Computed values

* clean (110) surface of molybdenum, surface Mo atom (bonded to 10 Mo, and to N of the adsorbate; 0.2 Å above the adsorbate-free surface's top heavy atom; one of 2 alike) beside intact adsorbed Hf(NMe2)4, coverage 0.89 × 10¹⁴ cm⁻²: r2SCAN ΔSCF on r2SCAN+rVV10 geometries (remark: its lab check passed, but had no case like this) Mo 3d5/2 core-electron binding energy (CEBE) from EF on a scale anchored to one measured line 227.82 eV, Mo 3d5/2 chemical shift referenced to the substrate's own Mo 3d5/2 line -0.08 eV, Mo 3d5/2 XPS shift due to initial-state effects, measured from the substrate's own peak 0.03 eV, screening component of the substrate-referenced molybdenum 3d5/2 binding-energy shift -0.11 eV